Calculations on a free-standing 2D crystal of NbSSe with GFN1-xTB (tight binding) yield a DOS near E_F (about ±0.4 eV) of 0.975 states/eV per atom.
With DFT-PBEsol, we obtain for Li2Mg (Cmcm) a DOS near E_F (about ±0.4 eV) of 0.477 states/eV per atom.
With AM05, we obtain for the V_Mg^× defect (next to 4 Ga, 4 K and 6 Mg) in rhombohedral K2Mg3Ga3 (R3m, rhombohedral) (32 atoms per supercell) a DOS near E_F (about ±0.4 eV) of 0.363 states/eV per atom.
With DFT-PBE, we obtain for the V_Ti^× defect in TiN (32 atoms per supercell) (remark: doubtful: the result may have an error that comes from the set-up or the analysis) a DOS near E_F (about ±0.4 eV) of 0.426 states/eV per atom.